First-principles data

Within RPBE//rev-vdW-DF2, the dissociation AlCl* → Al* + Cl* on Al/Co-terminated CoAl(110) is found to have an activation barrier from the adsorbed reactant of 1.28 eV and an energy of the transition state relative to the gas-phase reactant of -1.36 eV.